Computed values

At the HSE06 level, interstitial H near the interface of SiO2 on 4H-SiC(1-100) (2.9 Å into the 4H-SiC from interface 1, bonded to 1 C + 1 Si at charge +1, bonded to 3 Si at charge -1) (remark: one site in one model; a metastable level; its depth differs with its charge; this method missed its lab check; includes rebonding) shows a vertical -1-to-0 level measured from the valence band maximum of 4H-SiC of 0.59 eV, an E_relax after vertical transition (-1 → 0) of 0.73 eV and a ΔQ = (Σ mi ΔR_i²)^½ between charge states 0 and -1 of 6.0 amu^½ Å.